[revTPSS] Nb4TaVC2N4 (space group Cm) (remark: doubtful: it includes the strain energy of another functional's geometry): formation energy per atom = -0.91 eV/atom
[r2SCAN] HfTaSi2 (space group P4/mmm): lattice parameter along the a axis = 3.700 angstrom, cell parameter along the c axis = 5.218 angstrom